Simulation summary

r²SCAN+rVV10 gives CrVO4-type thallium(III) phosphate a crystal density of 6.44 g cm⁻³, an E_hull (compound itself excluded from the hull) of -34 meV per atom and an energy of cohesion of 4.69 eV/atom.
r²SCAN+U gives Li4Mn3OF11 (space group P1) a crystal density of 3.50 g cm⁻³ and an E_hull (compound itself excluded from the hull) of 44 meV per atom.
DFT-r2SCAN gives PrFeSi (space group P4/nmm) a crystal density of 6.20 g cm⁻³, an E_hull (compound itself excluded from the hull) of 70 meV per atom and a N(EF) of 0.68 per eV per atom.
DFT-r2SCAN gives Zn2GaO2N (space group Cmc21) a crystal density of 5.81 g cm⁻³, an E_hull (compound itself excluded from the hull) of 18 meV per atom and an energy of cohesion of 3.98 eV/atom.
DFT-r2SCAN predicts that Nb4O5 (space group P42/nmc) has a crystal density of 7.02 g cm⁻³, an E_hull (compound itself excluded from the hull) of 14 meV per atom and an energy of cohesion of 6.85 eV/atom.
r²SCAN+rVV10 gives LaPd3Se4 (space group Pm-3n) a crystal density of 7.35 g cm⁻³, an E_hull (compound itself excluded from the hull) of -1 meV per atom, an energy of cohesion of 4.53 eV/atom and a N(EF) of 0.41 per eV per atom.
DFT-r2SCAN gives Sc15GaTa16O64 (space group C2) a crystal density of 6.97 g cm⁻³, an E_hull (compound itself excluded from the hull) of 2 meV per atom and an energy of cohesion of 7.31 eV/atom.
r²SCAN+rVV10 gives ordered Mg0.5Hg0.5Te (space group R3m) a crystal density of 5.86 g cm⁻³, an E_hull (compound itself excluded from the hull) of 11 meV per atom and an energy of cohesion of 2.48 eV/atom.
B3LYP gives Pb7InZr8O24 (space group P1) a crystal density of 7.40 g cm⁻³ and an E_hull (compound itself excluded from the hull) of 90 meV per atom.
DFT-r2SCAN predicts that ZnIn2GeN4 (space group Pc) has a crystal density of 6.60 g cm⁻³, an E_hull (compound itself excluded from the hull) of 16 meV per atom and an energy of cohesion of 3.86 eV/atom.
r²SCAN+rVV10 gives HfTc2Sb (space group Fm-3m) a crystal density of 12.39 g cm⁻³, an E_hull (compound itself excluded from the hull) of 12 meV per atom, an energy of cohesion of 6.08 eV/atom and a N(EF) of 0.57 per eV per atom.
DFT-PBEsol gives InAlBi2 (space group I-42d) a crystal density of 6.68 g cm⁻³, an E_hull (compound itself excluded from the hull) of 78 meV per atom and a N(EF) of 0.01 per eV per atom.
r²SCAN+D4 predicts that Ti2PTe2 (space group R-3m) has a crystal density of 5.68 g cm⁻³, an E_hull (compound itself excluded from the hull) of -11 meV per atom and a N(EF) of 0.39 per eV per atom.
DFT-r2SCAN predicts that CaMg2N2 (space group P-3m1) has a crystal density of 2.96 g cm⁻³, an E_hull (compound itself excluded from the hull) of -48 meV per atom and an energy of cohesion of 4.00 eV/atom.
vdW-DF3-opt2 gives rhombohedral LaOF (space group R-3m) a crystal density of 6.10 g cm⁻³ and an E_hull (compound itself excluded from the hull) of -53 meV per atom. In the lab, LaOF (phase not stated) shows a density of 6.02 g/cm³.
DFT-r2SCAN gives antiperovskite Sr3SbN a crystal density of 4.75 g cm⁻³, an E_hull (compound itself excluded from the hull) of -99 meV per atom and an energy of cohesion of 3.68 eV/atom.
DFT-r2SCAN predicts that A15 Mo3Al has a crystal density of 8.64 g cm⁻³, an E_hull (compound itself excluded from the hull) of -128 meV per atom, an energy of cohesion of 5.38 eV/atom and a N(EF) of 0.43 per eV per atom. In the lab, it shows a density of 8.619 g/cm³ (X-ray).
DFT-r2SCAN gives Sr2FeAlO6 (space group Fm-3m) a crystal density of 5.48 g cm⁻³ and an energy of cohesion of 5.50 eV/atom.
DFT-r2SCAN predicts that La2AlS (space group Cmcm) has a crystal density of 5.03 g cm⁻³, an E_hull (compound itself excluded from the hull) of 63 meV per atom, an energy of cohesion of 4.99 eV/atom and a N(EF) of 0.70 per eV per atom.
DFT-HSE06 gives ErVO3 (space group Pnma) a crystal density of 8.04 g cm⁻³ and an E_hull (compound itself excluded from the hull) of -21 meV per atom.
r²SCAN+rVV10 predicts that MgCl6 (space group P-1) has a crystal density of 2.33 g cm⁻³, an E_hull (compound itself excluded from the hull) of 56 meV per atom and an energy of cohesion of 2.40 eV/atom.
DFT-r2SCAN gives GdZrSb (space group I4/mmm) a crystal density of 7.92 g cm⁻³, an E_hull (compound itself excluded from the hull) of 5 meV per atom, an energy of cohesion of 5.01 eV/atom and a N(EF) of 0.84 per eV per atom.
r²SCAN+rVV10 predicts that ammonium tin tribromide (space group Pna21) (no spin) has a crystal density of 3.76 g cm⁻³ and an energy of cohesion of 3.13 eV/atom.
DFT-r2SCAN gives Zr5Sb4 (space group P63/mcm) a crystal density of 7.82 g cm⁻³, an E_hull (compound itself excluded from the hull) of 49 meV per atom, an energy of cohesion of 5.07 eV/atom and a N(EF) of 0.70 per eV per atom.
DFT-r2SCAN gives ThMn3Al2 (space group P6/mmm) a crystal density of 6.82 g cm⁻³, an E_hull (compound itself excluded from the hull) of 47 meV per atom, an energy of cohesion of 4.05 eV/atom and a N(EF) of 0.77 per eV per atom.
r²SCAN+rVV10 predicts that Ag2HgGeTe3S (space group Cm) has a crystal density of 6.48 g cm⁻³, an E_hull (compound itself excluded from the hull) of 37 meV per atom and an energy of cohesion of 2.84 eV/atom.
DFT-r2SCAN gives Ag2HgSiS4 (space group I-42m) a crystal density of 5.30 g cm⁻³, an E_hull (compound itself excluded from the hull) of 10 meV per atom and an energy of cohesion of 3.25 eV/atom.
r²SCAN+rVV10 gives V5Mo4Al (space group C2/m) a crystal density of 7.77 g cm⁻³, an E_hull (compound itself excluded from the hull) of 69 meV per atom, an energy of cohesion of 5.36 eV/atom and a N(EF) of 0.90 per eV per atom.
DFT-r2SCAN gives ZrReP (space group Pnma) a crystal density of 10.87 g cm⁻³, an energy of cohesion of 6.44 eV/atom and a N(EF) of 0.433 per eV per atom.
DFT-r2SCAN predicts that KLi3SiO4 (space group I4/m) has a crystal density of 2.59 g cm⁻³, an E_hull (compound itself excluded from the hull) of 13 meV per atom and an energy of cohesion of 4.89 eV/atom.
DFT-r2SCAN predicts that Dy2Au3Ga5 (space group Ibam) has a crystal density of 10.93 g cm⁻³, an E_hull (compound itself excluded from the hull) of -5 meV per atom and a N(EF) of 0.33 per eV per atom.
DFT-r2SCAN gives BGGS (space group P1) a crystal density of 3.80 g cm⁻³, an E_hull (compound itself excluded from the hull) of -9 meV per atom and an energy of cohesion of 4.03 eV/atom. In the lab, BaGa2GeS6 (trigonal, R3) shows a density of 3.89 g/cm³ (calculated from lattice parameters, X-ray).